- Ni6Pd5Ge6 (I4/mmm), (101) surface: learned potential, on a structure that it relaxed and DFT didn't adsorption energy of CO by a learned potential, on a structure that it relaxed and DFT didn't -1.38 eV
- trigonal MnBaO2(01-12) surface (P3121), slab: large: learned potential, on a structure that it relaxed and DFT didn't adsorption energy of CO by a learned potential, on a structure that it relaxed and DFT didn't -1.00 eV
- shandite-type In2Ni3S2(0001) surface: learned potential, on a structure that it relaxed and DFT didn't adsorption energy of CO by a learned potential, on a structure that it relaxed and DFT didn't -0.55 eV
- rhombohedral Ta2ZrC2(01-15) surface (R-3m): learned potential, on a structure that it relaxed and DFT didn't adsorption energy of CO by a learned potential, on a structure that it relaxed and DFT didn't -2.15 eV